formula  case  method  remark  core-level Pd 3d5/2 binding energy (from the Fermi level, calibrated to one measured line) [eV]  core-level Pd 3d5/2 binding-energy shift (relative to the substrate's own line) [eV]  initial-state part of the Pd 3d5/2 shift (relative to the substrate's own line) [eV]  final-state (screening) part of the Pd 3d5/2 shift (relative to the substrate's own line) [eV]
clean Pd(111)  surface Pd atom (bonded to 9 Pd, and to C of the adsorbate; 0.1 Å above the adsorbate-free surface's top heavy atom; one of 2 alike) beside intact adsorbed aniline, surface coverage 0.95 nm⁻²  r2SCAN ΔSCF on r2SCAN+rVV10 geometries  its lab check passed, but had no case like this  335.48  0.40  -0.02  0.42